First-principles data

## Hf2TiSi2 in C2/m
r²SCAN results
bulk modulus: 147 GPa

## CoPtNiSi6 in P3m1
MACE-MPA-0 (machine-learned potential) results
bulk modulus: 162 GPa

## Nb3VCr2Co2 in Cmmm
GGA-PBEsol results
bulk modulus: 226 GPa

## orthorhombic Pd₄Nb₃Si₄ in No. 71
MACE-MPA-0 (machine-learned potential) results
bulk modulus: 180 GPa

## Cd3Hg2STe4 in R3m
GGA-PBEsol results
bulk modulus: 44 GPa

## Fe3Pt2Ni3 in P-4m2
SevenNet-l3i5 (machine-learned potential) results
bulk modulus: 180 GPa

## rhombohedral MoLi₆O₆ in No. 148
GGA-PBEsol results
bulk modulus: 73 GPa

## monoclinic InPdF₆ in No. 13
PET-MAD-S 1.6 (machine-learned potential) results
bulk modulus: 30 GPa

## tetragonal Pd₂Ni₉Fe in No. 123
EAM (force field) results
bulk modulus: 158 GPa

## trigonal CoAs₂O₆ in No. 162
optPBE-vdW results
bulk modulus: 150 GPa

## tetragonal Zn₅Co₄Fe in No. 123
SevenNet-l3i5 (machine-learned potential) results
remark: doubtful: it relaxed to a cell whose proportions differ from the given one's by over 8%
bulk modulus: 144 GPa

## Ca2MnRh3 in R-3m
SevenNet-0 (machine-learned potential) results
bulk modulus: 93 GPa

## Ti2V3Rh in R-3m, on the lattice of Hf2V3Rh
r²SCAN results
bulk modulus: 128 GPa

## Li3CoC4 in Immm
GGA-PBEsol results
bulk modulus: 72 GPa

## Zr3CoSi3 in C2/m
PET-OMat-S (machine-learned potential) results
bulk modulus: 147 GPa

## VIr5 in Cmmm
MACE-MPA-0 (machine-learned potential) results
bulk modulus: 374 GPa

## La2Y4Li5Cd in I4/mmm
SevenNet-l3i5 (machine-learned potential) results
bulk modulus: 33 GPa

## BaAgAl6 in P4/mmm
PET-OMAD-S (machine-learned potential) results
bulk modulus: 60 GPa

## orthorhombic IrCoTi₂Ge₂ in No. 26
PET-OMat-S (machine-learned potential) results
bulk modulus: 171 GPa

## C14H10Sb4 in P-1
rVV10 results
remark: doubtful: the k-mesh, or the interpolation on it, may be too coarse
bulk modulus: 19 GPa

## 1T-PdS₂
vdW-DF-cx results
bulk modulus: 77 GPa

## tetragonal SnNd₂LaO in No. 123
SevenNet-0 (machine-learned potential) results
bulk modulus: 74 GPa

## hexagonal ZnHgS₂ in No. 186
Stillinger-Weber (force field) results
bulk modulus: 87 GPa

## CoAg in P4/nmm
LDA results
bulk modulus: 171 GPa

## monoclinic Zn₂Li₉ in No. 12
MACE-MPA-0 (machine-learned potential) results
bulk modulus: 23 GPa

## monoclinic Sn₃Y₂Si₂ in No. 12
r²SCAN results
bulk modulus: 62 GPa

## MoCr2AlC2 in P63/mmc
r²SCAN results
bulk modulus: 163 GPa

## tetragonal ZnCuAgSiTe₄ in No. 82
AM05 results
bulk modulus: 50 GPa

## orthorhombic SnNa₂Br₄ in No. 65
GGA-PBEsol results
bulk modulus: 13 GPa

## hexagonal GaCu₂La in No. 194
SevenNet-0 (machine-learned potential) results
remark: doubtful: it relaxed to a cell whose proportions differ from the given one's by over 8%
bulk modulus: 78 GPa

## tetragonal Cu₂AgPTe₄ in No. 121
MACE-MPA-0 (machine-learned potential) results
bulk modulus: 46 GPa

## Cu2CdSiS4 in I-42m
PET-OMAD-S (machine-learned potential) results
bulk modulus: 82 GPa